Formula; Space group; System; Functional; E − E(Cm order, 25% unlike pairs) [meV per atom]
Nb₃AsP₂; Cm; Cm configuration, 50% heteroatomic pairs; PET-MAD-S 1.6 (machine-learned potential); 3.071